With HSE06+SOC, we obtain for holes in Ge2ON2 (Cmc21) a thermopower S with 1e+18 carriers/cm³ at 900 K of 811 uV/K, a thermopower S with 1e+19 carriers/cm³ at 900 K of 613 uV/K, a thermopower S with 1e+20 carriers/cm³ at 900 K of 416 uV/K and a thermopower S with 1e+21 carriers/cm³ at 900 K of 225 uV/K. With r²SCAN+SOC, we obtain for conduction-band electrons in Yb4Mg4Fe3H22 (P-43m) (remark: The undoped crystal's own electrons and holes change the coefficient by 10 μV/K or more up to 10²¹ per cm³ at 300 K, up to 10²¹ at 600 K and up to 10²¹ at 900 K, and the second set's often at heavier doping and lower temperature too. Those values hang on the gap, and on giving electrons and holes the same relaxation time. r2SCAN can close a real gap. HSE06 gives these bands a gap of 1.35 eV) a thermopower S with 1e+18 carriers/cm³ at 900 K of -104 uV/K, a thermopower S with 1e+19 carriers/cm³ at 900 K of -104 uV/K, a thermopower S with 1e+20 carriers/cm³ at 900 K of -103 uV/K and a thermopower S with 1e+21 carriers/cm³ at 900 K of -97 uV/K. With r²SCAN+SOC, we obtain for holes in CaBiO3 (R3) (remark: The holes are so heavy that they may hop rather than move in bands, which the calculation assumes) a thermopower S with 1e+18 carriers/cm³ at 900 K of 830 uV/K, a thermopower S with 1e+19 carriers/cm³ at 900 K of 632 uV/K, a thermopower S with 1e+20 carriers/cm³ at 900 K of 433 uV/K and a thermopower S with 1e+21 carriers/cm³ at 900 K of 233 uV/K. With r²SCAN+SOC, we obtain for electrons in rock-salt PbTe (Fm-3m) (remark: The undoped crystal's own electrons and holes change the coefficient by 10 μV/K or more up to 10¹⁸ per cm³ at 300 K, up to 10¹⁹ at 600 K and up to 10¹⁹ at 900 K, and the second set's often at heavier doping and lower temperature too. Those values hang on the gap, and on giving electrons and holes the same relaxation time. r2SCAN usually makes a gap too narrow. HSE06 gives these bands a gap of 0.19 eV) a thermopower S with 1e+18 carriers/cm³ at 900 K of -9 uV/K, a thermopower S with 1e+19 carriers/cm³ at 900 K of -69 uV/K and a thermopower S with 1e+20 carriers/cm³ at 900 K of -128 uV/K. Calculations on p-type conduction in AgBiSCl2 (Cmcm) with HSE06+SOC yield a thermopower S with 1e+18 carriers/cm³ at 900 K of 746 uV/K, a thermopower S with 1e+19 carriers/cm³ at 900 K of 548 uV/K, a thermopower S with 1e+20 carriers/cm³ at 900 K of 352 uV/K and a thermopower S with 1e+21 carriers/cm³ at 900 K of 169 uV/K. Calculations on p-type conduction in tetragonal potassium hexafluoroantimonate (P42/mcm) with r²SCAN+SOC (remark: The holes are so heavy that they may hop rather than move in bands, which the calculation assumes) yield a thermopower S with 1e+18 carriers/cm³ at 900 K of 922 uV/K, a thermopower S with 1e+19 carriers/cm³ at 900 K of 723 uV/K, a thermopower S with 1e+20 carriers/cm³ at 900 K of 525 uV/K and a thermopower S with 1e+21 carriers/cm³ at 900 K of 327 uV/K. Calculations on conduction-band electrons in SrLaTa2O3N3 (P1) with HSE06+SOC yield a thermopower S with 1e+18 carriers/cm³ at 900 K of -638 uV/K, a thermopower S with 1e+19 carriers/cm³ at 900 K of -441 uV/K, a thermopower S with 1e+20 carriers/cm³ at 900 K of -252 uV/K and a thermopower S with 1e+21 carriers/cm³ at 900 K of -106 uV/K. Calculations on holes in In2TeSe2 (I41md) with r²SCAN+SOC yield a thermopower S with 1e+18 carriers/cm³ at 900 K of 688 uV/K, a thermopower S with 1e+19 carriers/cm³ at 900 K of 491 uV/K, a thermopower S with 1e+20 carriers/cm³ at 900 K of 299 uV/K and a thermopower S with 1e+21 carriers/cm³ at 900 K of 135 uV/K. With HSE06+SOC, we obtain for p-type conduction in Dion–Jacobson rubidium calcium tantalate a thermopower S with 1e+18 carriers/cm³ at 900 K of 809 uV/K, a thermopower S with 1e+19 carriers/cm³ at 900 K of 611 uV/K, a thermopower S with 1e+20 carriers/cm³ at 900 K of 412 uV/K and a thermopower S with 1e+21 carriers/cm³ at 900 K of 209 uV/K. With HSE06+SOC, we obtain for p-type conduction in BaMg2O3 (Immm) a thermopower S with 1e+18 carriers/cm³ at 900 K of 789 uV/K, a thermopower S with 1e+19 carriers/cm³ at 900 K of 592 uV/K, a thermopower S with 1e+20 carriers/cm³ at 900 K of 399 uV/K and a thermopower S with 1e+21 carriers/cm³ at 900 K of 236 uV/K. Calculations on conduction-band electrons in AgCdAlTe3 (Cm) with r²SCAN+SOC (remark: The undoped crystal's own electrons and holes change the coefficient by 10 μV/K or more up to 10¹⁸ per cm³ at 900 K, and the second set's often at heavier doping and lower temperature too. Those values hang on the gap, and on giving electrons and holes the same relaxation time. r2SCAN usually makes a gap too narrow. HSE06 gives these bands a gap of 1.22 eV) yield a thermopower S with 1e+18 carriers/cm³ at 900 K of -464 uV/K, a thermopower S with 1e+19 carriers/cm³ at 900 K of -296 uV/K and a thermopower S with 1e+20 carriers/cm³ at 900 K of -183 uV/K. With HSE06+SOC, we obtain for holes in NbRuP (Pnma) a thermopower S with 1e+18 carriers/cm³ at 900 K of -4 uV/K, a thermopower S with 1e+19 carriers/cm³ at 900 K of -4 uV/K, a thermopower S with 1e+20 carriers/cm³ at 900 K of -4 uV/K and a thermopower S with 1e+21 carriers/cm³ at 900 K of 4 uV/K. With HSE06+SOC, we obtain for p-type conduction in InTeBr (P21/c) a thermopower S with 1e+18 carriers/cm³ at 900 K of 634 uV/K, a thermopower S with 1e+19 carriers/cm³ at 900 K of 437 uV/K, a thermopower S with 1e+20 carriers/cm³ at 900 K of 248 uV/K and a thermopower S with 1e+21 carriers/cm³ at 900 K of 103 uV/K. Calculations on conduction-band electrons in BiGa2BO6 (C2/c) with r²SCAN+SOC yield a thermopower S with 1e+18 carriers/cm³ at 900 K of -756 uV/K, a thermopower S with 1e+19 carriers/cm³ at 900 K of -558 uV/K, a thermopower S with 1e+20 carriers/cm³ at 900 K of -359 uV/K and a thermopower S with 1e+21 carriers/cm³ at 900 K of -160 uV/K. With HSE06+SOC, we obtain for p-type conduction in CdCl2-type magnesium chloride a thermopower S with 1e+18 carriers/cm³ at 900 K of 774 uV/K, a thermopower S with 1e+19 carriers/cm³ at 900 K of 576 uV/K, a thermopower S with 1e+20 carriers/cm³ at 900 K of 380 uV/K and a thermopower S with 1e+21 carriers/cm³ at 900 K of 199 uV/K. Calculations on conduction-band electrons in Nb2SbO7F (Cmmm) with HSE06+SOC yield a thermopower S with 1e+18 carriers/cm³ at 900 K of -613 uV/K, a thermopower S with 1e+19 carriers/cm³ at 900 K of -419 uV/K, a thermopower S with 1e+20 carriers/cm³ at 900 K of -254 uV/K and a thermopower S with 1e+21 carriers/cm³ at 900 K of -132 uV/K. Calculations on electrons in LaTaS4 (I41/amd) with HSE06+SOC yield a thermopower S with 1e+18 carriers/cm³ at 900 K of -599 uV/K, a thermopower S with 1e+19 carriers/cm³ at 900 K of -402 uV/K, a thermopower S with 1e+20 carriers/cm³ at 900 K of -213 uV/K and a thermopower S with 1e+21 carriers/cm³ at 900 K of -61 uV/K. Calculations on p-type conduction in In2F3 (C2/m) with HSE06+SOC yield a thermopower S with 1e+18 carriers/cm³ at 900 K of 660 uV/K, a thermopower S with 1e+19 carriers/cm³ at 900 K of 462 uV/K, a thermopower S with 1e+20 carriers/cm³ at 900 K of 267 uV/K and a thermopower S with 1e+21 carriers/cm³ at 900 K of 91 uV/K. Calculations on conduction-band electrons in ordered Ba0.5Sr0.5CrO4 (R-3) with HSE06+SOC (remark: The electrons are so heavy that they may hop rather than move in bands, which the calculation assumes) yield a thermopower S with 1e+18 carriers/cm³ at 900 K of -898 uV/K, a thermopower S with 1e+19 carriers/cm³ at 900 K of -699 uV/K, a thermopower S with 1e+20 carriers/cm³ at 900 K of -501 uV/K and a thermopower S with 1e+21 carriers/cm³ at 900 K of -302 uV/K. Calculations on p-type conduction in Ba3YIrO6 (R-3c) with r²SCAN+SOC (remark: The holes are so heavy that they may hop rather than move in bands, which the calculation assumes) yield a thermopower S with 1e+18 carriers/cm³ at 900 K of 796 uV/K, a thermopower S with 1e+19 carriers/cm³ at 900 K of 598 uV/K, a thermopower S with 1e+20 carriers/cm³ at 900 K of 399 uV/K and a thermopower S with 1e+21 carriers/cm³ at 900 K of 195 uV/K. With HSE06+SOC, we obtain for conduction-band electrons in FeSi-type PdGa a thermopower S with 1e+18 carriers/cm³ at 900 K of 23 uV/K, a thermopower S with 1e+19 carriers/cm³ at 900 K of 23 uV/K, a thermopower S with 1e+20 carriers/cm³ at 900 K of 22 uV/K and a thermopower S with 1e+21 carriers/cm³ at 900 K of 21 uV/K. With HSE06+SOC, we obtain for conduction-band electrons in Ba2BiScO5 (Cmc21) a thermopower S with 1e+18 carriers/cm³ at 900 K of -717 uV/K, a thermopower S with 1e+19 carriers/cm³ at 900 K of -518 uV/K, a thermopower S with 1e+20 carriers/cm³ at 900 K of -320 uV/K and a thermopower S with 1e+21 carriers/cm³ at 900 K of -121 uV/K. Calculations on conduction-band electrons in InSiP3 (Pnma) with HSE06+SOC yield a thermopower S with 1e+18 carriers/cm³ at 900 K of -90 uV/K, a thermopower S with 1e+19 carriers/cm³ at 900 K of -340 uV/K, a thermopower S with 1e+20 carriers/cm³ at 900 K of -267 uV/K and a thermopower S with 1e+21 carriers/cm³ at 900 K of -106 uV/K. Calculations on conduction-band electrons in wurtz-stannite Ag2CdSiS4 with HSE06+SOC yield a thermopower S with 1e+18 carriers/cm³ at 900 K of -451 uV/K, a thermopower S with 1e+19 carriers/cm³ at 900 K of -258 uV/K and a thermopower S with 1e+20 carriers/cm³ at 900 K of -99 uV/K.